Computed values

formula  space group  method  remark  excess enthalpy over a mechanical mixture of R-3m YIn3N4 and R-3m YAl3N4 [meV per atom]
Al5InN8Y2  R-3m, rhombohedral  GGA-PBE  doubtful: it includes the strain energy of another functional's geometry  36.61
Al3In3N8Y2  R-3m, rhombohedral  PW91  doubtful: the cell and its end members may not have kept one structure  76.70